Simulation summary

1. WFe₂B₄ (space group Immm): r²SCAN states at the Fermi level per eV per atom of its element (W 5d) 0.42, states at the Fermi level per eV per atom of its element (Fe 3d) 0.70, states at the Fermi level per eV per atom of its element (B 2p) 0.056